Formula  Space group  System  Theory  Remark  Result
gaseous Si(allyl)(OMe)3  -  name: (allyl)trimethoxysilane  ωB97M-V//ωB97X-D3(BJ)  -  change in the cation's energy on relaxing from the neutral's geometry (the cation is rearranged) -0.80 eV
MoO2Cl2 adsorbed on CH3-precovered Mo(110) with 7.1 CH3 per nm²  -  simulation cell of 1.12 nm² in the surface plane  rev-vdW-DF2  -  shortest bond from adsorbate Mo to surface Mo 2.56 Å; shortest bond from adsorbate Cl to surface Mo 2.65 Å; shortest bond from adsorbate O to surface Mo 2.05 Å; longest Mo-Cl bond length within the adsorbate 2.43 Å; longest Mo-O bond length within the adsorbate 2.13 Å
amorphous InGaZnO4  -  O atom (neighbours Ga at 1.89 Å (which has 4 O), Zn at 2.04 Å (4 O), In at 2.19 Å (5 O), In at 2.36 Å (6 O)), defect-free, quenched sample 1, 1 eV broadening, energy scale calibrated to ZnO's measured peak  LAK with a full core hole on r2SCAN geometries  not checked against measurements; a learned potential made the glass  peak cross-section of the O K-edge absorption (1st of 4 peaks) 1.14 Mb; peak cross-section of the O K-edge absorption (2nd of 4 peaks) 0.96 Mb; peak cross-section of the O K-edge absorption (3rd of 4 peaks) 0.88 Mb; peak cross-section of the O K-edge absorption (4th of 4 peaks) 0.36 Mb
zinc-blende SiGe  F-43m  interstitial Si, an ordered alloy, net spin 1 μB at charge +1 and 0 μB at charge 0  DD-r2SCAN + one-dimensional multiphonon theory with HSE06 coupling  one charge is never the lowest (negative U); one vibration describes it poorly; the carrier changes its orbital on the way; such values missed their lab check badly, and real capture can be far faster  direct multiphonon capture cross-section at 300 K (hole capture at charge 0) 6.2e-15 cm²
Al3Sc (L12, Cu3Au structure type), Σ5 (310)[001] symmetric tilt GB, Cu on Sc site  -  solute replacing Sc at 1.6 Å from the GB plane, coverage of 1 atom per 1.06 nm²  r²SCAN  not checked against measurements  segregation energy from a substitutional site in bulk Al3Sc (negative if bound) -0.63 eV
a-InGaZnO (In:Ga:Zn = 2:2:1)  -  In atom (bonded to 5 O at 2.06 to 2.23 Å), quenched, defect-free, sample ID 4  LAK on r2SCAN geometries  such values missed their lab check, which had only other elements; a learned potential made the glass; the sign means little, as η is near 1  quadrupole coupling C_Q of ¹¹⁵In -151 MHz
B1 CTi  -  N–vacancy defect pair (N_C–V_C), in the lowest-energy configuration along its migration path  GGA-PBEsol  a rival form or path lies close; not checked against measurements  relaxation volume -0.6 Å³
the reaction CCCCC* → CCC* + C2* on Al-terminated γ-TiAl(110)  -  -  harmonic transition-state theory on rev-vdW-DF2  this method missed its lab check on barriers; the saddle has no imaginary mode on a rigid slab; the barrier may be too low, as DFT didn't follow the whole path  log10 of the forward rate constant in s⁻¹ (200 °C) -0.5; log10 of the forward rate constant in s⁻¹ (300 °C) 2.0; log10 of the forward rate constant in s⁻¹ (400 °C) 3.7; log10 of the backward rate constant in s⁻¹ (300 °C, per site at unit coverages) 2.7
AbBcA BaCcB-stacked α-In2Se3 bilayer with the fourfold-coordinated sides facing outward  -  biaxial strain of -4%, stacking sequence read from the bottom up, capital letters denote anions  rev-vdW-DF2  not checked against measurements; a layer's own planes slip at some shifts, so it may keep its form only by symmetry  electrostatic potential step (vacuum above minus below) 21.8 mV; interlayer shear mode of rigid layers 11.5 cm-1; interlayer breathing mode of rigid layers 21.0 cm-1; mean electrostatic potential at the upper layer's atoms minus the lower's 22.9 mV
bare NiO(100) surface  -  reaction Ni(HCOO)* + HCOOH(g) → Ni(HCOO)2* + H* (on O) at a top Ni atom (originally bonded to 5 O), lateral cell area of 1.38 nm²  RPBE//r2SCAN+rVV10  not checked against measurements  reaction energy of the ligand's uptake 0.05 eV
single Rb atom inserted into an amorphous SiCN:H network with 39 at.% H  -  net charge +1, Fermi energy at midgap, cell average over ground-state sites  r2SCAN+rVV10 on r2SCAN geometries  not checked against measurements; the glass is a bond-switching model; the glass settled further in some cells  solution energy (against bulk Rb) -1.00 eV; solution energy (against a free Rb atom) -1.82 eV
CH3CHCH2 adsorbed on the Ru(10-11) surface  -  -  rev-vdW-DF2  this method missed its lab check on binding energies  harmonic free energy of adsorption at 10 Pa (200 °C) -0.37 eV; harmonic free energy of adsorption at 10 Pa (300 °C) -0.11 eV; harmonic free energy of adsorption at 10 Pa (400 °C) 0.16 eV
dissociation of an isolated TiFCl molecule into TiF and Cl⁻ upon capture of a free electron  -  -  r2SCAN-D4//ωB97X-D3(BJ)  not checked against measurements  thermochemical threshold energy at 0 K 1.41 eV
dissociation of an isolated LaOCl molecule into LaCl and O⁻ upon capture of a free electron  -  -  B2GP-PLYP-D3(BJ)//ωB97X-D3(BJ)  not checked against measurements; a ground state's spin is unsure  thermochemical threshold energy at 0 K 6.20 eV
hydrogen-free a-SiOC containing 9 at.% carbon (Si42C10O64 cell)  -  one CH4 molecule, most stable site in a single supercell, center 3.44 Å from the nearest unperturbed host atom, shortest guest–host distance d(H–O) = 2.61 Å  r2SCAN+rVV10  not checked against measurements; the glass is a bond-switching model  solution energy (from the free gas, negative if bound) -0.33 eV; zero-point correction to the solution energy 0.03 eV
isolated V⁰–Xe⁰ atom pair  -  lowest potential curve found, separated-atom asymptote set to zero  scalar-relativistic PBE0  not checked against measurements  interaction energy (2.2 Å apart) 1.795 eV; interaction energy (2.4 Å apart) 0.754 eV; interaction energy (2.6 Å apart) 0.299 eV; interaction energy (2.8 Å apart) 0.109 eV; interaction energy (3 Å apart) 0.033 eV